formula; symmetry; case; functional; remark; result
Sr2CrTaO6(100); Fm-3m, No. 225; CrTaO4 termination above Sr2O2, from the bulk band edges; r2SCAN+U; -; electron affinity 2.55 eV
BaWS4; P21/c; (011) surface, ending in S over S, Ba, W and S; r2SCAN+rVV10; -; outer atoms move out from slab middle (S) -0.04 Å
LiInNb3Cl9; P-1; (001) surface, ending in In over Cl, from the bulk band edges; hybrid DFT (HSE06); -; ionization potential 5.18 eV
tetragonal calcium titanium trioxide(100); -; O termination above CaTiO, from the bulk band edges; DFT (r2SCAN); -; electron affinity 3.85 eV
baddeleyite-type hafnium(IV) oxide; -; Li_i–Y_Hf center; hybrid DFT (HSE06); some electrons of Y_Hf–Li_i(-2) may be the host's own; net spin moment (charge -2) 0 μB
β-hafnium molybdate; -; H_i center; hybrid DFT (HSE06); -; "transition level above valence band (+1/0) 3.17 eV; transition level below conduction band (+1/0) 1.21 eV"
RbCaFe4As4(101); P4/mmm, No. 123; As termination above As and Fe; DFT (r2SCAN); -; surface energy 0.77 J/m²
rock-salt caesium fluoride; -; Schottky defect; DFT (r2SCAN); -; formation energy (far apart and fully charged) 1.73 eV